Calculated properties

- gas-phase reaction Li(dmae) → Li + dmae, dmae: 2-dimethylaminoethoxo: PBE0-D3(BJ) R(Li-O_LG) in the reactant, LG = leaving group 1.696 angstrom, R(Li-N_LG) in the reactant, LG = leaving group 2.034 angstrom, Σ(Wiberg-Mayer bond orders) to the leaving ligand 0.29, Bader charge of the leaving ligand in the reactant -0.90 e, D_e to unrelaxed fragments 423 kJ/mol
- gas-phase reaction Li(thd) → Li + thd, thd: 2,2,6,6-tetramethyl-3,5-heptanedionato: PBE0-D3(BJ) R(Li-O_LG) in the reactant, LG = leaving group 1.765 angstrom, Σ(Wiberg-Mayer bond orders) to the leaving ligand 0.26, Bader charge of the leaving ligand in the reactant -0.91 e, D_e to unrelaxed fragments 521 kJ/mol